compound	space group	functional	calculated electronic band gap [eV]
Ba₂Cu(OH)₆	P2₁/c	HSE06	4.31